Computed values

| formula | space group | method | remark | result | measured |
|---|---|---|---|---|---|
| AgGaTeS | I212121 | HSE06 | - | high-frequency dielectric constant ε∞ 7.25; refractive index 2.69; Δn 0.065; normal-incidence reflectivity from ε∞ 0.210; electronic part of the polarisability (αel) 16.3 Å³ per formula unit | - |
| WO2F2 (tungsten difluoride dioxide) | Cmcm | HSE06 | - | high-frequency dielectric constant ε∞ 3.50; refractive index 1.87; Δn 0.373; normal-incidence reflectivity from ε∞ 0.092; electronic part of the polarisability (αel) 6.75 Å³ per formula unit | - |
| Ba2Ag2TeSF2 | P4mm | HSE06 | - | high-frequency dielectric constant ε∞ 4.98; refractive index 2.23; Δn 0.265; normal-incidence reflectivity from ε∞ 0.145; electronic part of the polarisability (αel) 25.2 Å³ per formula unit | - |
| Pr2CuO4 | Cmce | r2SCAN and HSE06 | - | high-frequency dielectric constant ε∞ 4.75; vibrational part of the static dielectric constant 39.8; refractive index 2.18; Δn 0.046; normal-incidence reflectivity from ε∞ 0.137; electronic part of the polarisability (αel) 12.4 Å³ per formula unit | - |
| CaAgMgF6 | P42nm | HSE06 | - | high-frequency dielectric constant ε∞ 2.34; refractive index 1.53; Δn 0.025; normal-incidence reflectivity from ε∞ 0.044; electronic part of the polarisability (αel) 9.04 Å³ per formula unit | - |
| Sr2CrWO6 | P21/c | HSE06 | - | high-frequency dielectric constant ε∞ 6.01; refractive index 2.45; Δn 0.209; normal-incidence reflectivity from ε∞ 0.177; electronic part of the polarisability (αel) 18.1 Å³ per formula unit | - |
| SrVHO2 | P4/mmm | r2SCAN and HSE06 | - | high-frequency dielectric constant ε∞ 4.99; vibrational part of the static dielectric constant 15.8; refractive index 2.23; Δn 0.018; normal-incidence reflectivity from ε∞ 0.145; electronic part of the polarisability (αel) 7.70 Å³ per formula unit | - |
| Cs3GeF7 | P4/mbm | HSE06 | - | high-frequency dielectric constant ε∞ 2.16; refractive index 1.47; Δn 0.007; normal-incidence reflectivity from ε∞ 0.036; electronic part of the polarisability (αel) 14.5 Å³ per formula unit | - |
| Nb2TeO8 | C2/m | HSE06 | - | high-frequency dielectric constant ε∞ 3.79; refractive index 1.95; Δn 0.232; normal-incidence reflectivity from ε∞ 0.103; electronic part of the polarisability (αel) 17.9 Å³ per formula unit | - |
| Li2EuGeS4 | I-42m | r2SCAN and HSE06 | - | high-frequency dielectric constant ε∞ 4.82; vibrational part of the static dielectric constant 4.57; refractive index 2.19; Δn 0.006; normal-incidence reflectivity from ε∞ 0.140; electronic part of the polarisability (αel) 22.0 Å³ per formula unit | - |
| Sr4GaMoO8 | Cmmm | HSE06 | - | high-frequency dielectric constant ε∞ 4.02; refractive index 2.01; Δn 0.023; normal-incidence reflectivity from ε∞ 0.112; electronic part of the polarisability (αel) 23.1 Å³ per formula unit | - |
| Co3CrSe4 | P-43m | r2SCAN+U and HSE06 | - | high-frequency dielectric constant ε∞ 8.22; vibrational part of the static dielectric constant 4.62; refractive index 2.87; Δn 0.610; normal-incidence reflectivity from ε∞ 0.233; electronic part of the polarisability (αel) 31.3 Å³ per formula unit | - |
| CsEuBr3 (cesium europium bromide) | Pnma | HSE06 | - | high-frequency dielectric constant ε∞ 2.92; refractive index 1.71; Δn 0.011; normal-incidence reflectivity from ε∞ 0.069; electronic part of the polarisability (αel) 18.2 Å³ per formula unit | - |
| Sr2OI2 | Ibam | r2SCAN and r2SCAN+rVV10 | - | high-frequency dielectric constant ε∞ 3.72; vibrational part of the static dielectric constant 5.48; refractive index 1.93; Δn 0.024; normal-incidence reflectivity from ε∞ 0.101; electronic part of the polarisability (αel) 17.7 Å³ per formula unit | - |
| Ag2CdSiS4 | I-42m | r2SCAN | - | high-frequency dielectric constant ε∞ 5.86; vibrational part of the static dielectric constant 3.07; refractive index 2.42; Δn 0.034; normal-incidence reflectivity from ε∞ 0.173; electronic part of the polarisability (αel) 26.3 Å³ per formula unit | - |
| Sr3Ti2VO9 | C2/m | HSE06 | - | high-frequency dielectric constant ε∞ 5.25; refractive index 2.29; Δn 0.034; normal-incidence reflectivity from ε∞ 0.154; electronic part of the polarisability (αel) 24.8 Å³ per formula unit | - |
| CuSeO4·H2O | P-1 | r2SCAN and HSE06 | - | high-frequency dielectric constant ε∞ 2.97; vibrational part of the static dielectric constant 3.33; refractive index 1.72; Δn 0.150; normal-incidence reflectivity from ε∞ 0.071; electronic part of the polarisability (αel) 9.14 Å³ per formula unit | refractive index = 1.708 (at 589 nm, least principal value) |
| BiInGeO5 | C2/c | r2SCAN | has imaginary modes | high-frequency dielectric constant ε∞ 4.62; refractive index 2.15; Δn 0.049; normal-incidence reflectivity from ε∞ 0.133; electronic part of the polarisability (αel) 14.1 Å³ per formula unit; wavenumber of the highest-lying longitudinal polar phonon 793 cm⁻¹ | - |
| CaFeOS | P63mc | HSE06 | - | high-frequency dielectric constant ε∞ 5.04; refractive index 2.24; Δn 0.289; normal-incidence reflectivity from ε∞ 0.147; electronic part of the polarisability (αel) 9.32 Å³ per formula unit | - |
| Na2Er2B2TeO10 | P21/c | r2SCAN | - | high-frequency dielectric constant ε∞ 3.18; vibrational part of the static dielectric constant 6.31; refractive index 1.78; Δn 0.028; normal-incidence reflectivity from ε∞ 0.079; electronic part of the polarisability (αel) 20.2 Å³ per formula unit | - |
| Fe(H2PO4)2·2H2O | P21/c | HSE06 | - | high-frequency dielectric constant ε∞ 2.45; refractive index 1.56; Δn 0.070; normal-incidence reflectivity from ε∞ 0.048; electronic part of the polarisability (αel) 14.6 Å³ per formula unit | - |
| Ba2NiF6 | I4/mmm | r2SCAN+U and HSE06 | - | high-frequency dielectric constant ε∞ 2.48; vibrational part of the static dielectric constant 9.58; refractive index 1.58; Δn 0.013; normal-incidence reflectivity from ε∞ 0.050; electronic part of the polarisability (αel) 10.6 Å³ per formula unit | - |
| spinel cobalt ferrite | - | r2SCAN+U and HSE06 | - | high-frequency dielectric constant ε∞ 5.11; vibrational part of the static dielectric constant 10.6; refractive index 2.26; Δn 0.000; normal-incidence reflectivity from ε∞ 0.149; electronic part of the polarisability (αel) 10.4 Å³ per formula unit | refractive index = 2.48 (at 589 nm) |
| MnInAlF6 | P312 | HSE06 | - | high-frequency dielectric constant ε∞ 2.33; refractive index 1.53; Δn 0.005; normal-incidence reflectivity from ε∞ 0.043; electronic part of the polarisability (αel) 10.6 Å³ per formula unit | - |